Computed values

r2SCAN+SOC predicts that the (11-20) surface of Zn₂InSb₂ [P-3m1] (8.6 Å thick) has a work function of 4.7 eV.